Simulation summary

According to r²SCAN, ZrRu3C (Pm-3m) (remark: without LO-TO splitting) has a maximum zone-center phonon frequency (no LO-TO splitting) of 505 1/cm.